r²SCAN+rVV10 predicts that one NH3 molecule in amorphous-phase TiSi₂O₆ (most stable site in a single supercell, center 2.26 Å from the nearest unperturbed host atom, shortest guest–host distance d(H–O) = 1.79 Å, static) (remark: a learned potential made the glass; bonds of the glass change) has a harmonic vibrational frequency of the guest's 7th highest mode with the glass atoms frozen of 740 cm⁻¹, a harmonic vibrational frequency of the guest's 8th highest mode with the glass atoms frozen of 650 cm⁻¹, a harmonic vibrational frequency of the guest's 9th highest mode with the glass atoms frozen of 420 cm⁻¹, a harmonic vibrational frequency of the guest's 10th highest mode with the glass atoms frozen of 290 cm⁻¹, a harmonic vibrational frequency of the guest's 11th highest mode with the glass atoms frozen of 240 cm⁻¹ and a harmonic vibrational frequency of the guest's 12th highest mode with the glass atoms frozen of 140 cm⁻¹.